We ran RPBE + harmonic transition-state theory on rescaled rev-vdW-DF2 geometries and vibrations on outward diffusion of H at the Si/Ti-terminated TiSi(210) surface (axes b < c < a, 1.0 H atoms/nm², from its most stable site 2.15 to 4.3 Å deep to that up to 2.15 Å deep, no tunneling) (remark: not checked against measurements) and found that its log10 of the rate constant in s⁻¹ (200 °C) is 6.1, its log10 of the rate constant in s⁻¹ (300 °C) is 7.4 and its log10 of the rate constant in s⁻¹ (400 °C) is 8.2.
We ran BEEF-vdW + harmonic transition-state theory on rescaled rev-vdW-DF2 geometries and vibrations on inward transport of hydrogen atoms at the (100)-oriented copper surface (9 H per cell (15.4 nm⁻²), the most weakly bound one diffusing from its most stable site in the first 2.15 Å to the most stable site 2.15–4.3 Å below the surface while the others stay on the surface, no tunneling) (remark: not checked against measurements; a host atom moved far off its site; metastable, as a structure with another adatom moved lies lower; the saddle leads to a state with another adatom moved) and found that its log10 of the rate constant in s⁻¹ (200 °C) is 4.9, its log10 of the rate constant in s⁻¹ (300 °C) is 6.3 and its log10 of the rate constant in s⁻¹ (400 °C) is 7.2.
When outward diffusion of H at the Si/Ti-terminated C54-TiSi2(131) surface (axes a < b < c, 1.4 H atoms/nm², from its most stable site up to 2.15 Å deep to that on the surface, no tunneling) is calculated with RPBE + harmonic transition-state theory on rescaled rev-vdW-DF2 geometries and vibrations (remark: not checked against measurements), the log10 of the rate constant in s⁻¹ (200 °C) is 11.7, the log10 of the rate constant in s⁻¹ (300 °C) is 12.0 and the log10 of the rate constant in s⁻¹ (400 °C) is 12.2.